crystal; case; method; remark; core-level I 3d5/2 binding energy (from the Fermi level, calibrated to one measured line) [eV]
bare Co(0001) slab; I atom (bonded to 3 Co of the surface) of reacted EtI (split into C2H5 (on Co) and I (on Co)), coverage 1.19 per nm²; PBEsol ΔSCF on r²SCAN+rVV10 geometries; "its lab check passed, but had no case like this; other products may be lower"; 619.69